Q: What does LDA give for a (11-20) slab of Y2SiSe (R-3m) (10.1 Å thick film)?
A: The computed band gap is 0.00 eV.

Task: estimate the SevenNet-l3i5 (machine-learned potential) result for an Al substitutional on Ge (Al(Ge)) (site 6 of 8) in Ge4Si3 (Cm) (substitution level 1/24).
Answer: substitutional energy 0.10 eV

Task: estimate the HSE06 result for a (001) slab of WHg2TlF6 (Immm) (9.7 Å thick film).
Answer: average DOS within approximately ±0.2 eV of the Fermi level 0.542 states/eV per atom

Q: What does HSE06 give for an Ir substitutional on As (Ir(As)) (3-fold site) in As2Se3 (C2/m) (substitution level 1/12)?
A: The computed maximum gap around the Fermi energy is 0.941 eV and the computed E_gap (HOMO-LUMO) is 0.941 eV.
In experiments on undoped As2Se3 (amorphous), the optical gap is 1.73 eV (optical absorption and reflectivity).

Task: estimate the HSE06 result for a Cd substitutional on Ag (Cd(Ag)) in Ba2AgZn4Al3 (P-4m2) (substitution level 1/4).
Answer: substitutional energy -0.01 eV

Q: What does GGA-PBEsol give for a neutral Tl vacancy defect (Vac(Tl)) in TlBi2Cl7 (P-1) (40 atoms/cell)?
A: The average outward displacement of the defect's nearest neighbors is 0.023 Å and the maximum host-atom displacement Δr_max is 1.135 Å.

Q: What does HSE06 give for Sc2Cu2Sn (Cmmm) (remark: doubtful: it includes the strain energy of another functional's geometry)?
A: The formation enthalpy is -0.45 eV/atom.

Task: estimate the r²SCAN result for an Ag substitutional on Pd (Ag(Pd)) in Co3PdNi6 (P21/m) (substitution level 1/4).
Answer: average DOS within approximately ±0.4 eV of the Fermi level 0.957 states/eV per atom, spin polarization near the Fermi level -70.69 %, net spin magnetic moment per cell 40.46 μ_B and largest on-site spin moment 2.037 μ_B

Task: estimate the HSE06 result for neutral antisite In on the Al sublattice (In(Al)) (next to 4 As) in In5Al2As6Sb (Cm) (28 atoms/cell).
Answer: computed maximum gap around the Fermi energy 0.538 eV and computed E_gap (HOMO-LUMO) 0.538 eV

Q: What does r²SCAN give for LiC2HO2 (P-1)?
A: The computed maximum gap around the Fermi energy is 3.594 eV and the computed E_gap (HOMO-LUMO) is 3.594 eV.

Q: What does GGA-PBEsol give for MgHgZn2TeSe3 (Cm)?
A: The harmonic average of the effective mass of holes over crystal directions is 0.196 m0 and the alloy formation enthalpy from the I-42m parent compounds MgHgZn2Se4 and MgHgZn2Te4 is 8.468 meV atom⁻¹.

Task: estimate the GGA-PBEsol result for WPt5 (R32).
Answer: average DOS within approximately ±0.2 eV of the Fermi level 0.885 states/eV per atom, Hill-averaged shear modulus GH 95.52 GPa, Young's modulus E in the Hill approximation 259.8 GPa, C11 457.8 GPa, C12 239.6 GPa and C13 227.3 GPa

Task: estimate the r²SCAN result for a Cl substitutional on O (Cl(O)) (1-fold site) in a sheet of CuSO4 (substitution level 1/16) (remark: not the ground state; doubtful).
Answer: vacuum work function 6.23 eV

Q: What does PBEsol+DMFT give for CaMnIn4Se8 (R3m)?
A: The largest paramagnetic-state d-shell local moment at long times is 4.535 μ_B and the maximum equal-time d-shell moment is 4.575 μ_B.

Task: estimate the MACE-MPA-0 (machine-learned potential) result for RbCuO2 (C2/c).
Answer: formation enthalpy -1.12 eV/atom

Task: estimate the r2SCAN+rVV10 result for Ti3Cu2In3 (P-62m).
Answer: average DOS within approximately ±0.4 eV of the Fermi level 0.621 states/eV per atom, spin polarization near the Fermi level -28.00 % and largest on-site spin moment 0.277 μ_B

Q: What does PET-OMAD-S (machine-learned potential) give for YRh2Sn (P63/mmc)?
A: The formation enthalpy is -0.75 eV/atom.

Q: What does r²SCAN give for Sr2Mg3CdSb2Bi2 (Cm)?
A: The mean atomic volume is 31.3 Å^3/atom.

Task: estimate the r²SCAN result for MgLaCu2Al (I-4m2).
Answer: unit-cell edge length a 4.178 Å and unit-cell parameter c 11.33 Å

Q: What does r2SCAN+SOC give for a (001) slab of Au2Cu (I4/mmm) (5.5 Å thick film) (remark: doubtful: it includes the strain energy of another functional's geometry)?
A: The E_surf is 0.89 J/m2.

Q: What does HSE06 give for a P substitutional on Se (P(Se)) in MoCu3Se4 (P-43m) (substitution level 1/16)?
A: The substitutional energy is -0.22 eV.

Task: estimate the GGA-PBEsol result for a neutral O vacancy defect (Vac(O)) (next to 1 Cd, 3 Mg and 2 Zn) in Mg2CdZnO4 (P4/mmm) (32-atom cell, chemical potentials of the pure elements).
Answer: defect formation energy 4.31 eV

Task: estimate the r²SCAN result for Zr3Fe (Cmcm).
Answer: average DOS within approximately ±0.4 eV of the Fermi level 1.184 states/eV per atom

Task: estimate the r²SCAN result for neutral antisite Ga on the Zn sublattice (Ga(Zn)) in BaZn2GaP (I4mm) (25-atom cell, chemical potentials of the pure elements).
Answer: defect formation energy 0.20 eV